Computed values

[LDA] Sc8As3Te4S (R-3m), neutral Te-on-As antisite, 32-atom cell, from the pure elements (remark: doubtful: it includes the strain energy of another functional's geometry): E_form = 0.48 eV
[HSE06] CaPd2InGa, (100) slab, thickness: approx. 9 Å, indexing: ordered cell, substitution: Si for outermost Ga: work function φ = 3.83 eV
[optB88-vdW] SrPdTe (P-6m2), neutral Pd-on-Te antisite defect (Pd_Te) (site 1 of 2), 36-atom simulation cell: density of states within about 0.4 eV of the Fermi energy = 0.148 states/eV per atom
[PET-MAD-S 1.6+D3(BJ) (machine-learned potential)] Li2BaCaP2 (P-3m1), (11-20) surface, 8.8 Å film: γ_surf = 0.94 J/m2
[r²SCAN] MgCd7O8 (P3m1), Au substituting for Cd (site 2 of 3), 1 in 21: cell length a = 7.152 Å, c = 5.551 Å, average distance from the impurity site to the 4 nearest atoms = 2.353 Å, relative change in volume per atom = -0.296 %
[PET-OMat-S (machine-learned potential)] EuBrI (Pnma), substitutional Cl on the Br site (Cl_Br), substitution level 1/8: substitution energy = -0.57 eV
[r²SCAN] Pt2S3Se, neutral S-on-Se antisite defect (S_Se) in a sheet, 36-atom simulation cell (remark: doubtful): E_vac − E_CBM = 4.55 eV
[MGGAC] NbMoSSe3 (Pmm2): density of states within about 0.4 eV of the Fermi energy = 0.432 states/eV per atom
[HSE06] SrCaGa4O8 (Imm2): theoretical largest eigenvalue gap in the neighborhood of the Fermi level = 4.745 eV, theoretical energy separation between the highest filled and lowest empty states = 4.745 eV
[r2SCAN+D4] BaSrSi (F-43m), neutral Si vacancy defect (Vac_Si), 24-atom cell, μi = μi(pure element): E_form = 1.62 eV
[r²SCAN] Zr6ZnBi2 (P-62m): density of states within about 0.4 eV of the Fermi energy = 0.606 states/eV per atom
[r²SCAN] TaAlCo2Cu2 (Imm2): density = 10.10 g/cc, mean nearest-neighbour (NN) spacing = 2.449 Å, cell length a = 4.610 Å, lattice parameter b = 4.865 Å, c = 6.642 Å, average distance from Co to its 6 nearest neighbors = 2.384 Å
[PBEsol] BaSr2Mg2In2 (R-3m), (11-20) surface, 7.8 Å film: density of states within about 0.2 eV of the Fermi energy = 1.053 states/eV per atom
[PBEsol] CsHSe (R3m), substitutional Sb on the Se site (Sb_Se), substitution level 1/16 (remark: doubtful: the result may have an error that comes from the set-up or the analysis): highest spin moment of any atom = 0.067 μB
[r²SCAN] Pb2CdS3 (Cmcm), (001) facet, thickness t = 8.7 Å: E_vac − E_CBM = 3.35 eV
[LDA] TiCr2 (Fd-3m), substitutional Rh on the Ti site (Rh_Ti), substitution level 1/8 (remark: doubtful: it includes the strain energy of another functional's geometry): substitution energy = 0.54 eV